DFT results

rigid-ion Morse (force field) predicts that BaCu2O2 in I41/amd, no. 141 (+3% biaxial strain in the (001) plane, other dimensions held) (remark: doubtful: it relaxed to a cell whose proportions differ from the given one's by over 8%) has a strain energy of 8.229 meV/atom and a mean in-plane stress σ∥ (positive = tensile) of 2.539 GPa.